Calculated properties

We ran r2SCAN+rVV10 on Ag3CeCl7 in Cm, #8 and found that its electron density of states mass is 30 m_e, its effective density of conduction states at 300 K is 4e+21 per cm³, its distance to the next conduction band is 0.05 eV, its hole mass is 3.7 m_e, its hole density of states mass is 3.7 m_e and its effective density of valence states at 300 K is 1.8e+20 per cm³.
When AuRaO2 in C2/m, #12 is calculated with r2SCAN, the electron density of states mass is 1.7 m_e, the effective density of conduction states at 300 K is 5.6e+19 per cm³, the distance to the next conduction band is 1.37 eV, the hole mass is 1.1 m_e, the hole density of states mass is 1.2 m_e and the effective density of valence states at 300 K is 3.2e+19 per cm³.
We ran r2SCAN on Co2TaYSb2 in Pmn2_1, #31 and found that its electron density of states mass is 3.2 m_e, its effective density of conduction states at 300 K is 1.4e+20 per cm³, its distance to the next conduction band is 0.00 eV, its hole mass is 2.7 m_e, its hole density of states mass is 6.5 m_e and its effective density of valence states at 300 K is 4.1e+20 per cm³.
When AcZnCsF6 in Imma, #74 is calculated with r2SCAN, the electron density of states mass is 0.49 m_e, the effective density of conduction states at 300 K is 8.6e+18 per cm³, the distance to the next conduction band is 1.62 eV, the hole mass is 2.8 m_e, the hole density of states mass is 6.7 m_e and the effective density of valence states at 300 K is 4.4e+20 per cm³.
We ran r2SCAN+rVV10 on SnErKBr6 in P312, #149 and found that its electron density of states mass is 3.0 m_e, its effective density of conduction states at 300 K is 1.3e+20 per cm³, its distance to the next conduction band is 0.09 eV, its hole mass is 4.2 m_e, its hole density of states mass is 6.1 m_e and its effective density of valence states at 300 K is 3.8e+20 per cm³.
When Mg30SnVO32 in P4/mmm is calculated with r2SCAN+U, the electron density of states mass is 0.42 m_e, the effective density of conduction states at 300 K is 6.9e+18 per cm³, the distance to the next conduction band of its spin is 1.01 eV, the distance to the conduction bottom of the other spin is 0.05 eV, the hole mass is 4.1 m_e and the hole density of states mass is 3.2 m_e.
We ran r2SCAN+rVV10 on CaTlCsCl6 in P312, #149 and found that its electron density of states mass is 1.3 m_e, its effective density of conduction states at 300 K is 3.8e+19 per cm³, its distance to the next conduction band is 3.84 eV, its hole mass is 11 m_e, its hole density of states mass is 17 m_e and its effective density of valence states at 300 K is 1.8e+21 per cm³.
We ran r2SCAN on Na5NdW4O16 in I41/a and found that its electron density of states mass is 5.7 m_e, its effective density of conduction states at 300 K is 3.4e+20 per cm³, its distance to the next conduction band is 0.00 eV, its hole mass is 13 m_e, its hole density of states mass is 14 m_e and its effective density of valence states at 300 K is 1.3e+21 per cm³.
When Ir2GaBa5O11 in Pnma, #62 is calculated with r2SCAN, the electron density of states mass is 9.8 m_e, the effective density of conduction states at 300 K is 7.7e+20 per cm³, the distance to the next conduction band of its spin is 0.00 eV, the hole mass is 4.0 m_e, the hole density of states mass is 3.6 m_e and the effective density of valence states at 300 K is 1.7e+20 per cm³.
We ran r2SCAN on VCu2AgSe4 in P-42m, #111 and found that its electron density of states mass is 3.3 m_e, its effective density of conduction states at 300 K is 1.5e+20 per cm³, its distance to the next conduction band is 0.09 eV, its hole mass is 0.76 m_e, its hole density of states mass is 1.5 m_e and its effective density of valence states at 300 K is 4.7e+19 per cm³.
We ran r2SCAN on SnSr2O4 in P4_2/ncm, #138 and found that its electron density of states mass is 0.40 m_e, its effective density of conduction states at 300 K is 6.5e+18 per cm³, its distance to the next conduction band is 0.54 eV, its hole mass is 5.1 m_e, its hole density of states mass is 5.5 m_e and its effective density of valence states at 300 K is 3.3e+20 per cm³.
When C7H14O2Cl2 in P1, #1 is calculated with r2SCAN+rVV10, the electron density of states mass is 1.6 m_e, the effective density of conduction states at 300 K is 5.2e+19 per cm³, the distance to the next conduction band is 0.10 eV, the hole mass is 6.7 m_e, the hole density of states mass is 15 m_e and the effective density of valence states at 300 K is 1.5e+21 per cm³.
When monoclinic CuNb2O6 in P21/c is calculated with r2SCAN, the electron density of states mass is 9.1 m_e, the effective density of conduction states at 300 K is 6.8e+20 per cm³, the distance to the next conduction band of its spin is 0.00 eV, the hole mass is 29 m_e, the hole density of states mass is 17 m_e and the effective density of valence states at 300 K is 1.8e+21 per cm³.
We ran r2SCAN on LiIn3F6 in Fm-3m and found that its electron density of states mass is 1.3 m_e, its effective density of conduction states at 300 K is 3.7e+19 per cm³, its distance to the next conduction band is 1.29 eV, its hole mass is 1.7 m_e, its hole density of states mass is 4.0 m_e and its effective density of valence states at 300 K is 2e+20 per cm³.
We ran r2SCAN+U on SnUNa2Cl8 in P2/m, #10 and found that its electron density of states mass is 17 m_e, its effective density of conduction states at 300 K is 1.8e+21 per cm³, its distance to the next conduction band of its spin is 0.43 eV, its distance to the conduction bottom of the other spin is 1.05 eV, its hole mass is 0.89 m_e and its hole density of states mass is 2.3 m_e.
When Ag3N5O6 in Cmc2_1, #36 is calculated with r2SCAN, the electron density of states mass is 3.9 m_e, the effective density of conduction states at 300 K is 1.9e+20 per cm³, the distance to the next conduction band is 0.04 eV, the hole mass is 2.7 m_e, the hole density of states mass is 5.1 m_e and the effective density of valence states at 300 K is 2.9e+20 per cm³.
We ran r2SCAN+rVV10 on In2Te2S in Imm2, #44 and found that its electron density of states mass is 0.16 m_e, its effective density of conduction states at 300 K is 1.5e+18 per cm³, its distance to the next conduction band is 1.50 eV, its hole mass is 0.66 m_e, its hole density of states mass is 1.4 m_e and its effective density of valence states at 300 K is 4.2e+19 per cm³.
We ran r2SCAN+U+rVV10 on PdFe2RbCl8 in C2/m, #12 and found that its electron density of states mass is 13 m_e, its effective density of conduction states at 300 K is 1.2e+21 per cm³, its distance to the next conduction band of its spin is 0.01 eV, its hole mass is 2.4 m_e, its hole density of states mass is 2.8 m_e and its effective density of valence states at 300 K is 1.2e+20 per cm³.
When MnLaSrSbO6 in Pc, #7 is calculated with r2SCAN+U, the electron density of states mass is 0.53 m_e, the effective density of conduction states at 300 K is 9.7e+18 per cm³, the distance to the next conduction band of its spin is 0.95 eV, the hole mass is 4.6 m_e, the hole density of states mass is 5.2 m_e and the effective density of valence states at 300 K is 2.9e+20 per cm³.
When Si2ON2 in Cmc21 is calculated with r2SCAN, the electron density of states mass is 0.46 m_e, the effective density of conduction states at 300 K is 7.9e+18 per cm³, the distance to the next conduction band is 1.33 eV, the hole mass is 2.9 m_e, the hole density of states mass is 2.9 m_e and the effective density of valence states at 300 K is 1.3e+20 per cm³.
We ran r2SCAN on Na3In2GaO6 in C2/m and found that its electron density of states mass is 0.31 m_e, its effective density of conduction states at 300 K is 4.3e+18 per cm³, its distance to the next conduction band is 3.75 eV, its hole mass is 3.3 m_e, its hole density of states mass is 17 m_e and its effective density of valence states at 300 K is 1.7e+21 per cm³.
When RuHg2RbBr8 in P-1, #2 is calculated with r2SCAN+rVV10, the electron density of states mass is 3.8 m_e, the effective density of conduction states at 300 K is 1.9e+20 per cm³, the distance to the next conduction band of its spin is 0.89 eV, the distance to the conduction bottom of the other spin is 0.91 eV, the hole mass is 3.3 m_e and the hole density of states mass is 4.5 m_e.
When VTl2NaCl6 in C2/m, #12 is calculated with r2SCAN+U+rVV10, the electron density of states mass is 9.5 m_e, the effective density of conduction states at 300 K is 7.4e+20 per cm³, the distance to the next conduction band of its spin is 1.19 eV, the hole mass is 5.4 m_e, the hole density of states mass is 9.1 m_e and the effective density of valence states at 300 K is 6.9e+20 per cm³.
When MgCrSi2O6 in P21/c is calculated with r2SCAN+U, the electron density of states mass is 5.4 m_e, the effective density of conduction states at 300 K is 3.2e+20 per cm³, the distance to the next conduction band of its spin is 0.00 eV, the hole mass is 27 m_e, the hole density of states mass is 17 m_e and the effective density of valence states at 300 K is 1.8e+21 per cm³.